Simulation summary

Crystal, Space group, Case, Functional, Remark, Result
H2FePO5, C2/c, -, HSE, not the ground state, theoretical widest gap near the Fermi level 3.136 eV; theoretical gap between filled and empty levels 3.136 eV; largest spin moment on one atom 4.175 μB
rhombohedral ordered Mg0.5Hg0.5S, R-3m, "iodine substituting for sulfur, 1 in 14", LAK, doubtful: it includes the strain energy of another functional's geometry, substitution energy 1.58 eV
monoclinic NbSn2PtTe7Se, Pm, -, SCAN, -, density of states within about 0.4 eV of the Fermi level 0.453 states/eV per atom
tetragonal MgZr2Ir3, P4/mmm, "nickel substituting for iridium (next to 6 Ir, 4 Mg and 4 Zr), 1 in 12", optB88-vdW, -, density of states within about 0.4 eV of the Fermi level 0.567 states/eV per atom
tetragonal Ga2SiS, I-42d, -, GGA-PBEsol, doubtful, mean electron effective mass 0.10 electron masses
monoclinic TaAt4, C2/m, "niobium substituting for tantalum, 12.5% Nb", HSE06+D3, -, lattice constant a 13.83 Å; lattice constant b 7.855 Å; lattice constant c 9.674 Å; mean distance from the doped site to its 7 nearest neighbours 2.932 Å; change in volume per atom -0.671 %
Cu6SeS3Cl4, R3, -, MACE-MPA-0 (machine-learned potential), -, volume 21.7 Å³ per atom
cubic HfZrMoZn, F-43m, "(1 1 0) surface plane, 9.3 Å film", GGA-PBEsol, -, density of states within about 0.2 eV of the Fermi level 0.883 states/eV per atom
corundum-type Ga2O3, -, "bismuth substituting for gallium, 1 in 16", HSE, -, lattice constant a 5.058 Å; lattice constant c 13.55 Å; mean distance from the doped site to its 6 nearest neighbours 2.281 Å; change in volume per atom 3.915 %
trigonal MoCrC, P3m1, "(11-20) surface plane, 5.9 Å film", r²SCAN, doubtful, work function 4.03 eV
triclinic V3W3Mo, P-1, "rhenium substituting for molybdenum, 1 in 4", HISS, -, density of states within about 0.4 eV of the Fermi level 0.556 states/eV per atom
LaTlI, -, ultrathin sheet, r²SCAN, -, electron affinity 3.50 eV
trigonal Zr2O, P-3m1, -, GGA-PBEsol, -, density of states within about 0.2 eV of the Fermi level 0.335 states/eV per atom; mean Fermi velocity 4.595 10⁵ m/s
tetragonal PbVO3, P4mm, "nitrogen substituting for oxygen (1-fold site), 4.17% N", r²SCAN, -, lattice constant a 3.781 Å; lattice constant c 4.742 Å; mean distance from the doped site to its nearest neighbour 1.625 Å; change in volume per atom -0.830 %
orthorhombic ordered Cs0.5Rb0.5Au, Amm2, "(1 1 0) surface plane, 12.1 Å film", HSEsol+SOC, -, theoretical band gap 0.83 eV
monoclinic ScAs3S6, P2_1/m, "phosphorus substituting for sulfur (site 2 of 6), 1 in 24", BEEF-vdW, doubtful: it includes the strain energy of another functional's geometry, substitution energy 1.24 eV
LaNiAs2, P4/nmm, "(100) surface, 4.0 Å film", HSE, -, theoretical band gap 0.00 eV
monoclinic RbTaSBr4, C2, "neutral rubidium self-interstitial, 28-atom cell, from the pure elements", r2SCAN+D3(BJ), -, formation energy -0.97 eV
hexagonal Lu3NiGa2In3, P-62m, -, HSE, -, theoretical band gap 0.00 eV
tetragonal Cs4KCuO2Se, P4/mmm, "iodine substituting for selenium, 1 in 4", GGA-PBEsol, -, substitution energy 0.13 eV
trigonal NbMo3Se6Te2, P3m1, "iodine substituting for tellurium (site 1 of 2), 1 in 8", r2SCAN+rVV10, -, lattice constant a 3.403 Å; lattice constant c 26.54 Å; mean distance from the doped site to its 3 nearest neighbours 2.776 Å; change in volume per atom -0.111 %
orthorhombic TeSeO4, C222_1, -, AM05, -, bulk modulus 27 GPa
tetragonal CaRh2Si2, I4/mmm, "gallium substituting for silicon, 1 in 10", r²SCAN, -, substitution energy 0.55 eV
rhombohedral PtAuAg2, R-3m, -, EAM (force field), -, shear modulus (Hill average) 41.77 GPa; Young's modulus (Hill average) 115.0 GPa; elastic constant C11 260.2 GPa; elastic constant C12 148.8 GPa; elastic constant C13 107.5 GPa; elastic constant C33 189.8 GPa
rhombohedral AcIrH6, R-3m, -, PBEsol0, -, theoretical widest gap near the Fermi level 4.588 eV; theoretical gap between filled and empty levels 4.588 eV
tetragonal Zr10AlSnSb4, I422, -, r2SCAN+SOC, -, formation energy -0.77 eV per atom
orthorhombic ordered Sc0.6Ga0.4N, Immm, "(0 1 0) surface plane, 8.9 Å film", r²SCAN, -, ionization potential 4.22 eV
cubic ordered Ba0.5Sr0.25Ca0.25, F-43m, "neutral barium antisite on the calcium site, 32-atom cell, from the pure elements", DFT-LDA, -, formation energy 0.00 eV
tetragonal MgSnSb2, I-42d, "(1 1 0) surface plane, 4.6 Å film", DFT-LDA, doubtful: it includes the strain energy of another functional's geometry, surface energy 0.52 J/m²
hexagonal ordered SrZnGe0.5Sn0.5, P-6m2, "(11-20) surface plane, 6.7 Å film", r2SCAN+rVV10, -, surface energy 1.09 J/m²
orthorhombic Ti3AlCu12, Fmm2, -, SOGGA, -, density of states within about 0.4 eV of the Fermi level 0.504 states/eV per atom
monoclinic SrZn2Sn2, P2_1/m, "(1 0 0) surface plane, 4.7 Å film", HSEsol, doubtful: it includes the strain energy of another functional's geometry, surface energy 0.71 J/m²